{"compound": "gaseous Ti(O)H2⁺", "system": "doublet, rearranged, cation of: dihydridooxotitanium", "method": "ωB97X-D3(BJ)", "Hirshfeld ρs per H atom": 0.00}